Formula & Space group & Functional & Result \\
\hline
tetragonal Pd8Ge & I4/mmm, tetragonal & DFT-r2SCAN & crystallographic density Dx 11.49 g cm⁻³; E_hull (compound itself excluded from the hull) 43 meV per atom; atomization energy per atom 4.23 eV/atom; Fermi-level density of states 1.17 per eV per atom \\
triclinic Bi8CoV7O32 & P1, triclinic & DFT-r2SCAN & crystallographic density Dx 6.77 g cm⁻³; E_hull (compound itself excluded from the hull) 34 meV per atom; atomization energy per atom 5.01 eV/atom \\
monoclinic Cu2B2Se3S & C2, monoclinic & DFT-r2SCAN & crystallographic density Dx 5.38 g cm⁻³; E_hull (compound itself excluded from the hull) 43 meV per atom; atomization energy per atom 4.08 eV/atom \\
cubic Ca3MgO4 & Pm-3m, cubic & DFT-r2SCAN & crystallographic density Dx 3.37 g cm⁻³; E_hull (compound itself excluded from the hull) 113 meV per atom; atomization energy per atom 5.46 eV/atom \\